First-principles data

Formula, System, Method, Remark, "ΔH‡ (298 K, singlet path, vs. separated reactants) [kJ/mol]"
gas-phase oxidative addition of H2O to Cu(acac) giving CuH(acac)(OH), acac: acetylacetonate, PBE0-D3(BJ)//ωB97X-D3(BJ), the same calculation in ωB97M-V missed its lab check on activation energies, 94.8